Relaxed structures from a DFT study of B on Ga's site at the Ga core of the 90° Shockley partial in GaAs (F-43m)

They can include metastable forms and reference structures, such as a clean host or a free molecule. Learned potentials proposed many of the starting structures, and made any amorphous part.

The defect in the dipole's cell (As288BGa287, charge +2), relaxed in r2SCAN:
576
Lattice="19.6274 -19.6999 0.0151 21.968 19.6999 -0.0305 0 0 16.0337" pbc="T T T"
Ga 22.733 -15.988 0.009
As 15.681 -13.529 0.009
As 22.626 -13.534 0.006
Ga 18 -12.703 0.009
As 10.981 -10.255 0.02
As 17.968 -10.242 0.006
Ga 20.287 -9.428 0.004
As 20.321 -6.969 0.003
As 27.202 -6.99 0
Ga 29.509 -6.211 0.019
Ga 8.599 -6.122 0.015
Ga 15.699 -6.134 0
Ga 22.64 -6.15 0.001
As 29.563 -3.752 0.012
As 8.511 -3.658 0.017
As 15.822 -3.673 -0.001
As 22.759 -3.69 -0.002
Ga 3.81 -2.873 0.01
Ga 18.185 -2.865 0.002
As 18.519 -0.42 0.003
Ga 1.112 0.422 0.011
As 35.449 2.825 0.001
As 7.693 2.893 0.014
As 21.132 2.873 -0.006
Ga 23.467 3.709 -0.011
Ga 37.76 3.713 -0.014
Ga 16.575 3.769 0.046
As 30.601 6.101 0.028
As 16.712 6.193 0.007
As 23.581 6.163 -0.005
Ga 12.162 6.914 0.016
Ga 19.006 6.996 -0.002
Ga 25.912 6.973 -0.001
Ga 32.938 6.954 -0.002
As 12.149 9.357 0.012
As 19.021 9.438 0.002
As 25.948 9.435 -0.003
Ga 14.429 10.194 0.03
Ga 21.319 10.264 -0.006
Ga 28.274 10.256 0.009
As 21.28 12.719 -0.011
As 28.25 12.724 -0.008
Ga 16.687 13.456 -0.009
Ga 23.584 13.539 -0.014
As 23.474 15.997 -0.024
Ga 18.849 16.795 -0.022
As 3.462 -0.419 0.062
Ga 7.9 0.423 0.067
Ga 30.585 3.615 0.082
As 14.404 12.633 0.07
Ga 31.873 -3.021 0.215
As 14.241 3.103 0.223
Ga 13.901 0.665 0.282
As 32.432 -0.63 0.723
Ga 11.656 0.672 1.308
As 34.727 -0.621 1.739
Ga 12.174 -6.053 1.948
As 12.234 -3.563 1.864
As 28.787 -0.481 1.945
Ga 24.322 0.427 1.93
As 11.256 3.069 1.897
Ga 8.705 7.014 1.95
As 16.989 -16.815 2.008
Ga 19.293 -15.978 2.011
As 19.171 -13.527 2.01
As 26.048 -13.504 1.99
Ga 14.471 -12.743 2.015
Ga 21.475 -12.707 2.006
As 14.466 -10.259 2.009
As 21.438 -10.253 2.005
As 28.309 -10.258 1.991
Ga 30.623 -9.521 2.002
Ga 9.816 -9.398 2.027
Ga 16.799 -9.428 2.013
Ga 23.74 -9.43 2.006
As 30.609 -7.094 2.007
As 16.837 -6.958 2.017
As 23.768 -6.979 2.004
As 9.829 -6.903 2.014
Ga 19.176 -6.15 2.011
Ga 26.073 -6.174 2
As 5.02 -3.679 2.022
As 19.302 -3.689 2.015
As 26.163 -3.718 1.997
Ga 35.106 -3.041 2.007
Ga 21.641 -2.858 2.001
Ga 28.47 -2.94 2.011
Ga 14.673 -2.81 1.985
As 21.965 -0.41 1.981
Ga 17.487 0.429 2.03
Ga 39.28 0.433 1.968
As 4.252 2.875 1.998
As 17.715 2.878 2.002
As 24.628 2.873 1.984
Ga 34.156 3.572 2.006
Ga 20.021 3.706 2.001
Ga 27.005 3.667 1.995
Ga 6.505 3.761 1.96
B 13.228 3.834 1.962
As 13.27 5.956 1.998
As 27.087 6.136 1.998
As 34.102 6.073 1.993
As 20.128 6.158 2.001
Ga 15.531 6.918 2.009
Ga 29.435 6.938 2.038
Ga 22.437 6.988 2
As 15.554 9.367 2.024
As 22.472 9.445 1.999
As 29.462 9.427 2.012
Ga 17.849 10.209 2.006
Ga 24.787 10.266 1.999
As 17.822 12.665 2.005
As 24.76 12.728 1.993
Ga 20.109 13.511 1.994
Ga 27.078 13.557 1.998
As 20.003 15.969 1.982
Ga 22.284 16.809 1.978
As 21.974 19.27 1.98
Ga 32.891 -6.308 2.114
Ga 7.338 -2.816 2.057
As 15.186 -0.395 2.064
Ga 4.635 0.43 2.055
As 31.707 2.768 2.135
As 32.854 -3.877 2.239
As 7.022 -0.361 2.193
Ga 31.032 0.393 2.451
As 11.706 -0.34 3.641
As 14.167 3.006 3.734
Ga 11.156 -2.753 3.911
As 38.083 -0.432 3.91
Ga 27.642 0.4 3.901
Ga 35.695 0.414 3.875
Ga 9.946 3.819 3.886
As 9.849 6.239 3.948
As 20.448 -16.82 4.015
Ga 22.737 -15.983 4.012
As 15.678 -13.54 4.014
As 22.62 -13.537 4.011
Ga 17.999 -12.712 4.013
Ga 24.91 -12.715 4.005
As 10.981 -10.265 4.025
As 17.97 -10.252 4.013
As 24.865 -10.272 4.007
Ga 27.16 -9.477 3.997
Ga 13.303 -9.389 4.005
Ga 20.289 -9.436 4.011
As 20.325 -6.978 4.01
As 27.158 -7.045 4.004
As 13.322 -6.897 3.984
Ga 29.471 -6.344 4.01
Ga 22.64 -6.152 4.007
Ga 15.678 -6.108 4.02
Ga 8.67 -6.026 4.024
As 29.46 -3.928 4
As 36.238 -3.774 4.029
As 22.756 -3.697 4.003
As 15.774 -3.637 4.028
As 8.689 -3.514 4.023
Ga 3.789 -2.887 4.016
Ga 25.072 -2.876 3.998
Ga 18.158 -2.848 4.016
As 3.461 -0.428 4.018
As 25.34 -0.423 3.971
Ga 1.132 0.428 3.995
Ga 20.865 0.425 4.016
Ga 14.008 0.511 3.988
As 28.145 2.824 4.023
As 21.144 2.874 4.001
As 35.42 2.857 3.994
As 7.647 2.999 3.958
Ga 16.522 3.712 3.95
Ga 23.481 3.704 3.995
Ga 37.758 3.702 3.975
As 16.684 6.151 4.01
As 23.593 6.164 3.999
Ga 12.163 6.945 3.961
Ga 32.94 6.94 4.007
Ga 18.985 6.969 4.002
Ga 25.925 6.983 4
As 12.146 9.385 3.984
As 19.01 9.416 4.005
As 25.968 9.453 3.999
Ga 14.438 10.182 4.032
Ga 21.309 10.251 4.002
Ga 28.299 10.29 4.008
As 21.272 12.706 3.998
As 28.304 12.776 3.997
Ga 16.688 13.474 4.015
Ga 23.574 13.529 3.994
As 23.458 15.985 3.985
Ga 18.852 16.815 3.978
As 18.511 -0.405 4.066
Ga 30.568 3.608 4.13
As 30.596 6.094 4.071
As 14.422 12.611 4.075
Ga 31.668 -3.049 4.243
Ga 8.04 0.605 4.246
As 31.151 -0.644 4.77
Ga 10.328 0.625 5.381
As 28.847 -0.629 5.76
As 34.78 -0.484 5.923
Ga 39.253 0.423 5.925
As 10.948 2.94 5.917
Ga 13.232 3.747 5.89
As 16.967 -16.822 6.014
Ga 19.278 -15.988 6.017
As 19.162 -13.534 6.021
As 26.052 -13.505 6.018
Ga 14.509 -12.7 6.018
Ga 21.469 -12.716 6.018
As 21.431 -10.262 6.018
As 28.313 -10.258 5.999
As 14.484 -10.231 6.006
Ga 30.626 -9.518 6.009
Ga 9.817 -9.403 6.029
Ga 16.814 -9.418 6.016
Ga 23.733 -9.441 6.01
As 30.612 -7.081 6.028
As 16.85 -6.955 6.011
As 23.754 -6.992 6.013
As 9.828 -6.908 6.027
Ga 26.06 -6.204 6.01
Ga 12.171 -6.054 6.005
Ga 19.186 -6.148 6.013
As 26.124 -3.758 6.011
As 5.004 -3.702 6.013
As 19.309 -3.691 6.01
As 12.219 -3.556 5.995
Ga 28.425 -3.035 5.985
Ga 21.647 -2.863 6.01
Ga 35.079 -2.949 6.015
Ga 7.32 -2.844 6.011
Ga 14.623 -2.752 6.031
As 21.971 -0.415 6.016
Ga 4.497 0.445 6.034
Ga 17.312 0.441 6.05
Ga 24.296 0.438 5.996
As 4.265 2.894 5.995
As 17.637 2.881 5.973
As 24.61 2.882 6.007
Ga 19.977 3.695 5.984
Ga 26.972 3.694 6.001
Ga 34.237 3.689 6.036
Ga 6.542 3.761 5.997
As 13.258 6.179 5.993
As 20.117 6.15 6.005
As 27.075 6.155 6.012
As 34.156 6.152 6.01
Ga 8.711 7.01 5.967
Ga 15.559 6.967 6.015
Ga 22.432 6.976 6.002
Ga 29.42 6.966 6.048
As 15.576 9.404 6.037
As 22.467 9.435 6.004
As 29.456 9.445 6.021
Ga 17.87 10.223 6.011
Ga 24.784 10.253 6.003
As 17.841 12.668 6.009
As 24.753 12.716 5.997
Ga 20.118 13.529 6
Ga 27.071 13.537 5.995
As 20.008 15.987 5.987
Ga 22.291 16.824 5.988
As 21.983 19.284 5.961
Ga 32.901 -6.299 6.088
As 6.804 -0.417 6.104
As 14.894 -0.282 6.135
As 32.868 -3.865 6.17
As 31.909 2.821 6.15
Ga 32.552 0.439 6.456
As 10.19 -0.4 7.705
Ga 10.831 -2.801 7.922
As 25.496 -0.422 7.937
Ga 27.894 0.411 7.897
Ga 35.933 0.39 7.878
Ga 9.879 3.787 7.938
As 20.45 -16.819 8.019
Ga 22.744 -15.986 8.02
As 15.682 -13.527 8.026
As 22.628 -13.534 8.02
Ga 18.002 -12.702 8.028
Ga 24.91 -12.679 8.013
As 10.981 -10.255 8.038
As 17.968 -10.241 8.026
As 24.884 -10.237 8.013
Ga 13.312 -9.414 8.014
Ga 20.289 -9.428 8.023
Ga 27.187 -9.436 8.005
As 20.322 -6.969 8.023
As 27.204 -6.991 8.014
As 13.35 -6.936 7.99
Ga 22.641 -6.15 8.02
Ga 29.513 -6.218 8.026
Ga 8.6 -6.13 8.033
Ga 15.694 -6.12 8.01
As 29.566 -3.757 8.025
As 36.23 -3.795 8.003
As 8.509 -3.664 8.036
As 15.808 -3.653 7.999
As 22.759 -3.69 8.018
Ga 3.817 -2.872 8.027
Ga 18.176 -2.859 8.014
Ga 25.081 -2.864 8.01
As 18.501 -0.413 8.006
As 38.232 -0.437 7.962
Ga 1.122 0.426 8.022
Ga 20.834 0.431 7.995
As 35.451 2.826 8.018
As 7.634 2.895 8.004
As 21.109 2.878 7.998
As 28.178 2.851 7.983
As 14.328 3.017 7.97
Ga 23.452 3.709 8.002
Ga 37.763 3.715 8.003
Ga 16.628 3.752 8.004
As 30.601 6.101 8.046
As 9.841 6.213 7.967
As 16.705 6.186 8.02
As 23.576 6.163 8.012
Ga 12.14 6.985 7.998
Ga 19.002 6.993 8.012
Ga 25.909 6.972 8.016
Ga 32.938 6.954 8.015
As 12.137 9.41 8.004
As 19.023 9.439 8.018
As 25.946 9.435 8.013
Ga 14.434 10.206 8.042
Ga 21.322 10.265 8.009
Ga 28.273 10.254 8.025
As 21.283 12.721 8.005
As 28.249 12.723 8.01
Ga 16.69 13.464 8.006
Ga 23.587 13.542 8.003
As 23.479 16.001 7.993
Ga 18.852 16.798 7.995
As 3.48 -0.414 8.073
Ga 7.894 0.434 8.104
Ga 30.584 3.615 8.101
As 14.406 12.643 8.084
Ga 31.874 -3.022 8.23
Ga 13.895 0.636 8.235
As 32.432 -0.63 8.739
Ga 11.612 0.621 9.382
As 34.727 -0.619 9.755
As 12.232 -3.575 9.883
Ga 24.313 0.428 9.945
As 10.967 2.941 9.927
As 16.996 -16.812 10.025
Ga 19.303 -15.978 10.03
As 19.175 -13.527 10.027
As 26.047 -13.5 10.007
Ga 14.472 -12.74 10.032
Ga 21.479 -12.709 10.025
As 14.465 -10.255 10.026
As 21.442 -10.255 10.023
As 28.309 -10.255 10.007
Ga 30.619 -9.509 10.02
Ga 9.815 -9.4 10.046
Ga 16.797 -9.419 10.029
Ga 23.746 -9.433 10.023
As 30.609 -7.085 10.025
As 23.771 -6.981 10.021
As 9.826 -6.905 10.034
As 16.831 -6.944 10.032
Ga 26.076 -6.176 10.017
Ga 12.173 -6.063 9.966
Ga 19.172 -6.143 10.027
As 5.025 -3.675 10.042
As 19.293 -3.681 10.031
As 26.165 -3.72 10.014
Ga 35.107 -3.038 10.024
Ga 21.634 -2.854 10.017
Ga 28.473 -2.948 10.028
Ga 14.664 -2.811 9.998
As 28.789 -0.487 9.962
As 21.952 -0.405 9.995
Ga 17.472 0.438 10.032
Ga 39.284 0.436 9.98
As 4.245 2.876 10.018
As 17.694 2.884 10.018
As 24.612 2.875 10.001
Ga 34.158 3.572 10.023
Ga 20.007 3.707 10.016
Ga 26.995 3.666 10.012
Ga 6.495 3.767 9.986
Ga 13.212 3.829 9.996
As 27.083 6.135 10.015
As 34.103 6.074 10.011
As 13.272 6.242 10.021
As 20.123 6.159 10.017
Ga 8.704 7.018 9.968
Ga 15.579 6.989 10.027
Ga 22.433 6.988 10.017
As 15.583 9.422 10.042
As 22.471 9.446 10.016
As 29.46 9.426 10.03
Ga 17.874 10.242 10.023
Ga 24.787 10.267 10.016
As 17.835 12.689 10.022
As 24.762 12.73 10.011
Ga 20.12 13.525 10.011
Ga 27.079 13.56 10.017
As 20.009 15.98 9.999
Ga 22.29 16.816 9.995
As 21.98 19.276 9.991
Ga 32.893 -6.304 10.131
Ga 7.344 -2.808 10.08
As 15.159 -0.386 10.072
Ga 4.64 0.432 10.079
Ga 29.433 6.937 10.056
As 7.029 -0.351 10.229
As 31.708 2.767 10.152
As 32.855 -3.874 10.256
Ga 31.032 0.391 10.468
As 11.773 -0.371 11.707
Ga 11.169 -2.768 11.941
As 38.087 -0.428 11.925
Ga 27.64 0.398 11.915
Ga 35.698 0.415 11.892
As 20.454 -16.818 12.037
Ga 22.746 -15.985 12.045
As 15.679 -13.539 12.03
As 22.621 -13.538 12.032
Ga 18 -12.71 12.028
Ga 24.911 -12.718 12.028
As 10.981 -10.264 12.043
As 24.869 -10.274 12.027
As 17.97 -10.249 12.026
Ga 27.163 -9.476 12.017
Ga 13.303 -9.388 12.024
Ga 20.29 -9.434 12.026
As 20.324 -6.976 12.024
As 27.16 -7.046 12.023
As 13.321 -6.894 12.006
Ga 29.474 -6.35 12.036
Ga 22.64 -6.152 12.021
Ga 15.674 -6.095 12.039
Ga 8.67 -6.018 12.045
As 29.462 -3.933 12.021
As 36.24 -3.768 12.047
As 22.754 -3.696 12.017
As 8.692 -3.505 12.049
Ga 3.788 -2.883 12.035
Ga 25.071 -2.877 12.013
Ga 18.15 -2.841 12.034
As 3.452 -0.426 12.034
As 25.336 -0.423 11.985
Ga 1.13 0.429 12.01
Ga 20.85 0.43 12.029
As 28.141 2.822 12.036
As 14.276 2.901 12.022
As 21.118 2.879 12.029
As 35.423 2.858 12.01
As 7.586 2.995 12.01
Ga 16.575 3.699 12.027
Ga 23.463 3.704 12.014
Ga 37.761 3.703 11.991
Ga 9.863 3.821 11.96
As 16.682 6.149 12.031
As 9.848 6.244 11.965
As 23.589 6.164 12.016
Ga 32.94 6.94 12.024
Ga 12.141 7.02 12.024
Ga 18.983 6.968 12.022
Ga 25.922 6.982 12.017
As 12.134 9.442 12.028
As 19.013 9.418 12.023
As 25.967 9.453 12.017
Ga 21.311 10.252 12.021
Ga 28.298 10.291 12.026
As 21.274 12.708 12.015
As 28.304 12.778 12.015
Ga 16.691 13.482 12.034
Ga 23.576 13.53 12.012
As 23.459 15.986 12.002
Ga 18.854 16.818 11.995
As 15.762 -3.619 12.055
As 18.489 -0.395 12.081
Ga 14.066 0.441 12.084
Ga 30.567 3.607 12.145
As 30.595 6.094 12.087
Ga 14.443 10.195 12.055
As 14.425 12.622 12.095
Ga 31.668 -3.05 12.261
Ga 8.066 0.612 12.291
As 31.151 -0.645 12.787
Ga 10.327 0.615 13.38
As 28.846 -0.629 13.776
As 34.781 -0.484 13.94
Ga 39.252 0.423 13.942
As 10.951 2.935 13.936
As 16.966 -16.822 14.032
Ga 19.277 -15.989 14.036
As 19.162 -13.534 14.037
As 26.051 -13.503 14.045
Ga 14.509 -12.7 14.035
Ga 21.468 -12.716 14.036
As 21.431 -10.262 14.033
As 28.312 -10.257 14.023
As 14.484 -10.231 14.024
Ga 9.817 -9.401 14.046
Ga 16.814 -9.417 14.03
Ga 23.733 -9.441 14.027
As 16.85 -6.954 14.025
As 23.754 -6.992 14.028
As 9.828 -6.906 14.045
Ga 26.059 -6.204 14.028
Ga 12.171 -6.052 14.03
Ga 19.185 -6.146 14.027
As 26.124 -3.758 14.026
As 5.002 -3.702 14.031
As 19.308 -3.689 14.023
As 12.221 -3.555 14.033
Ga 28.425 -3.035 14.002
Ga 21.646 -2.862 14.023
Ga 35.08 -2.949 14.034
Ga 7.31 -2.824 14.034
As 21.965 -0.414 14.027
Ga 24.292 0.438 14.008
As 4.265 2.888 14.036
As 24.609 2.882 14.02
Ga 19.975 3.695 14.039
Ga 26.97 3.694 14.014
As 13.261 6.171 14.013
As 20.117 6.15 14.026
As 27.075 6.155 14.028
As 34.156 6.151 14.026
Ga 8.709 7.012 13.985
Ga 15.559 6.967 14.038
Ga 22.432 6.975 14.02
As 22.467 9.434 14.023
As 29.456 9.445 14.038
Ga 17.87 10.222 14.027
Ga 24.784 10.253 14.021
As 17.841 12.667 14.026
As 24.752 12.714 14.015
Ga 20.118 13.528 14.017
Ga 27.069 13.539 14.013
As 20.007 15.987 14.004
Ga 22.289 16.823 14.004
As 21.98 19.284 13.977
Ga 30.625 -9.516 14.067
As 30.612 -7.08 14.065
Ga 32.901 -6.299 14.111
Ga 14.627 -2.758 14.09
As 6.775 -0.405 14.116
Ga 4.485 0.431 14.059
Ga 17.323 0.439 14.091
As 17.637 2.882 14.063
Ga 13.237 3.734 14.076
Ga 34.237 3.688 14.052
Ga 6.54 3.762 14.059
Ga 29.419 6.966 14.064
As 15.576 9.404 14.056
As 32.868 -3.864 14.19
As 14.927 -0.294 14.233
As 31.909 2.82 14.165
Ga 32.552 0.438 14.473
As 10.193 -0.364 15.705
Ga 10.822 -2.766 15.948
Ga 27.893 0.414 15.911
Ga 35.933 0.389 15.896
As 20.442 -16.821 16.04
Ga 24.907 -12.675 16.034
As 24.879 -10.234 16.033
Ga 13.312 -9.415 16.032
Ga 27.183 -9.436 16.026
As 13.351 -6.938 16.011
As 36.228 -3.801 16.021
Ga 25.08 -2.864 16.025
As 25.496 -0.421 15.95
As 38.232 -0.439 15.98
Ga 20.845 0.427 16.018
As 28.18 2.853 15.996
Ga 9.947 3.793 15.984
As 9.842 6.216 15.982
